Computed values

Compound & Case & Functional & Remark & Result \\
\hline
AlCl3 on the α-cristobalite SiO2(101) facet with 4.9 F atoms per nm² & coverage 0.61 per nm², intact & ωB97M-V//r²SCAN+rVV10 & not checked against measurements & adsorption energy (against half a free Al2Cl6 molecule) -0.04 eV \\
Al(CH3)3 on a clean AlN(10-10) slab & coverage 1.08 per nm², intact & HSE06-D3//r²SCAN+rVV10 & not checked against measurements; at best metastable, as a reacted form is lower in r2SCAN+rVV10 & adsorption energy (against half a free Al2Me6 molecule) -2.72 eV \\
AlMe2Cl adsorbed on Si(100)-(2×1), with one H on each dimer atom & coverage 0.85 per nm², intact & HSE06-D3//r²SCAN+rVV10 & not checked against measurements & adsorption energy (against half a free [AlMe2Cl]2 molecule) -0.03 eV \\
clean GaN(11-20) & reaction GaCl(g) → GaCl* (adsorption of a growth species), 1.14 nm² cell & RPBE//r²SCAN+rVV10 & not checked against measurements & adsorption energy (negative if bound) -0.91 eV \\
AlCl3 on Ge(100)-(2×1) where every dimer carries one SH on one atom and one H on the other, the SH always on the same side of the row & coverage 0.78 per nm², intact & RPBE-D3//r²SCAN+rVV10 & not checked against measurements & adsorption energy (against half a free Al2Cl6 molecule) -0.69 eV \\
one CO2 molecule on free-standing monolayer h-BN with a triangular nine-atom hole (six B and three N) whose 9 rim atoms each carry one H & - & rev-vdW-DF2 on r²SCAN+rVV10 geometries & r2SCAN+rVV10 missed its lab check on the few such cases measured & adsorption energy (in its physisorption well, negative if bound) -0.260 eV \\
clean amorphous HfO2 with adsorbed AlCl3 & coverage 0.84 per nm², intact & rev-vdW-DF2//r²SCAN+rVV10 & not checked against measurements; one small patch, and a learned potential made the glass & adsorption energy (against half a free Al2Cl6 molecule) -2.65 eV \\
AlMe2Cl adsorbed on chlorinated α-Al2O3(0001), with 5.1 terminal Cl and 5.1 bridging OH per nm² & coverage 0.73 per nm², intact & r²SCAN+rVV10 & not checked against measurements & adsorption energy (against half a free [AlMe2Cl]2 molecule) -0.08 eV \\
one HCl molecule on free-standing graphene with a ten-atom hole (two fused rings) whose 8 rim atoms each carry one H & - & HSE06-D3(BJ) on r²SCAN+rVV10 geometries & r2SCAN+rVV10 missed its lab check on the few such cases measured & adsorption energy (in its physisorption well, negative if bound) -0.231 eV \\
AlMe3 adsorbed on a free monolayer of MoS2 & coverage 0.72 per nm², intact & HSE06-D3//r²SCAN+rVV10 & not checked against measurements & adsorption energy (against half a free Al2Me6 molecule) -0.25 eV \\
O_ad on CoAl(110) (mixed Al/Co termination) & 1.5 O atoms/nm², most stable site & r²SCAN+rVV10 on rescaled rev-vdW-DF2 geometries & the same calculation in rev-vdW-DF2 missed its lab check on pure metals; the slab may have a lower magnetic state & adsorption energy (O taken from gaseous H2O minus H2, negative if exothermic) -0.90 eV \\
Si* on Rh(111) & 1.8 Si atoms/nm², most stable site & rev-vdW-DF2 & this method missed its lab check on pure metals & adsorption energy (Si taken from solid Si, negative if exothermic) -1.27 eV \\
AlMe3 adsorbed on β-Si3N4(0001) with 6.0 Si-H and 6.0 NH per nm² & coverage 0.67 per nm², intact & ωB97M-V//r²SCAN+rVV10 & not checked against measurements & adsorption energy (against half a free Al2Me6 molecule) -0.58 eV \\
F* on Mo(110) & 1.8 F atoms/nm², most stable site & BEEF-vdW on rescaled rev-vdW-DF2 geometries & the same calculation in rev-vdW-DF2 missed its lab check on pure metals & adsorption energy (F taken from gaseous HF minus ½ H2, negative if exothermic) -1.29 eV \\
H-passivated InN(0001) & reaction GaCl(g) → GaCl* (adsorption of a growth species), H on three top atoms in four, 1.30 nm² cell & RPBE//r²SCAN+rVV10 & not checked against measurements & adsorption energy (negative if bound) -0.66 eV \\
adsorbed AlCl3 on clean InP(110) & coverage 0.68 per nm², intact & r²SCAN+rVV10 & this method missed its lab check & adsorption energy (against half a free Al2Cl6 molecule) -1.67 eV \\